Simulation summary

Crystal; Space group; System; measured; Method; Result
Li2VMoO4(010) slab; C2/m, no. 12; 6.9 Å film; -; DFT-PBEsol; "⟨d_NN⟩ 1.951 Å; slab thickness between the outermost nuclei 5.730 Å; minimum interatomic distance 1.893 Å"
tetragonal GeS2; I-42d; (110) surface, 9.8 Å film; -; RPBE; ionization potential 6.6 eV
Mo3SSe3Te2; Cm, no. 8; -; -; MACE-MPA-0+D3(BJ) (machine-learned potential); mean atomic volume 22 Å3/atom
RhCuAl2; C2/m, no. 12; -; -; DFT-PBEsol; "polycrystalline shear wave velocity 2.962 km s⁻¹; Debye characteristic temperature from elastic data 415.3 K"
Ni3IrSi4; Pm, no. 6; Si-site Al (site 2 of 4), 12.5% Al; -; DFT-PBE; DOS near E_F (about ±0.4 eV) 0.292 states/eV per atom
quartz (SiO2); P3_221, no. 154; (0001) surface, 7.3 Å film; bulk SiO2 (α-quartz, P3121): band gap = 8.9 eV; HSE06@PBE; calculated E_g 5.5 eV
Mg4GeSiO8; P3m1; neutral O vacancy (site 3 of 4), 28-atom cell, from the pure elements; -; DFT-PBE; formation enthalpy 6.0 eV
bcc In(111) slab; -; 6.6 Å film; In (I4/mmm): work function = 4.1 eV; DFT (r2SCAN); vacuum work function 4.0 eV
TiSiO4; C2, no. 5; Si-site Al, 1 in 6; -; SevenNet-l3i5 (machine-learned potential); substitution energy E_sub 1.3 eV
InGa3Al4N8; Pm; -; -; DFT (LDA); "calculated maximum bandgap in the neighbourhood of the Fermi energy 2.241 eV; calculated occupied-unoccupied gap 2.241 eV"
O3-NaScO2(11-20) slab; -; 4.7 Å film; -; RPBE; electron affinity (EA) 1.1 eV
Al3InO6; Pc; -; -; HSE06@PBE; calculated E_g 5.0 eV